crystal; system; method; remark; ¹⁷O C_Q [MHz]; asymmetry parameter η of the electric field gradient tensor
low-density non-crystalline InGaZnO4 (mass density 4.75 g/cm³); O atom (bonded to 1 In and 3 Zn at 1.96 to 2.15 Å), defect-free, quenched sample 6; r²SCAN; "such values missed their lab check; a learned potential made the glass"; -1.73; 0.41